compound	method	interfacial energy γ [J/m^2]
InAs(001) with an YSb overlayer	DFT (r2SCAN)	-0.04
ZnTe(001) with a LaCu2 overlayer	DFT (r2SCAN)	-0.88
Ge(001) with a SrGe overlayer	DFT (r2SCAN)	0.33
InAs(110) with a MoSi2 overlayer	DFT (r2SCAN)	1.87
O-terminated diamond(001) with a ZrCr2 overlayer	DFT (r2SCAN)	-5.06
InAs(001) with a MoNi3 overlayer	DFT (r2SCAN)	0.84
Si(111) with a Ni2B overlayer	DFT (r2SCAN)	0.41
Zr2Si on Si(110), with segregated N	DFT (r2SCAN)	0.19
c-BN(001) with a Ta3Sn overlayer	DFT (r2SCAN)	3.54
Si(111) with a Pt overlayer	DFT (r2SCAN)	-3.44
Ga2AsSb(001) with a W5Si3 overlayer	DFT (r2SCAN)	1.40
AlN(0001) with a VPd2 overlayer	DFT (r2SCAN)	2.01
GaP(110) with a PtGe overlayer	DFT (r2SCAN)	0.67
Si(001) with a Ti overlayer	DFT (r2SCAN)	-1.35
Gd3Si5 on Si(001), with segregated Ga	DFT (r2SCAN)	1.04
GaAs(001) with an YIr overlayer	DFT (r2SCAN)	-0.27
NbC on GaP(001)	DFT (r2SCAN)	0.55
4H-SiC(0001) with a La overlayer	DFT (r2SCAN)	1.00
CdSe(0001) with a Pt2Si overlayer	DFT (r2SCAN)	1.20
α-Ga2O3(11-20) with a TiRu overlayer	DFT (r2SCAN)	-2.45
Zr5Si3 on Si(001), with segregated Li	DFT (r2SCAN)	0.84
GaAs(001) with a NiAs2 overlayer	DFT (r2SCAN)	1.09
3C-SiC(001) with a ScCo overlayer	DFT (r2SCAN)	1.52
ZrZn on 3C-SiC(001)	DFT (r2SCAN)	1.67
AlP(001) with a Nb3Te4 overlayer	DFT (r2SCAN)	0.73
Ga2AsP(001) with a La2Ni3 overlayer	DFT (r2SCAN)	-2.05
3C-SiC(110) with a Ru overlayer	DFT (r2SCAN)	1.91
TiSb on ZnO(000-1)	DFT (r2SCAN)	-1.79
Si(111) with an Y3Si5 overlayer, with segregated Ir	DFT (r2SCAN)	-0.12
Si(001) with a Be5Au overlayer	DFT (r2SCAN)	1.18
Ge(111) with a Nb5Sb4 overlayer	DFT (r2SCAN)	0.94
3C-SiC(110) with a WN overlayer	DFT (r2SCAN)	-0.13